Simulation summary

AuAl2 (purple plague) in Fm-3m, free-standing (100) nanofilm (thickness 1.1 nm), atomic layers: 7, termination: Al on both faces by PBEsol on rescaled r2SCAN geometries (remark: this method missed its lab check on elements' work functions) → workfunction ϕ 4.39 eV
α-quartz germanium dioxide, P–vacancy complex (PGe–VGe), charge -3, atom: P with 4 O at 1.47 to 1.60 Å, part of the defect by HSE06 ΔSCF on r2SCAN geometries (remark: such values missed their lab check, which had only other elements) → P 2p core-level shift with respect to P_Ge in the +1 charge state -3.65 eV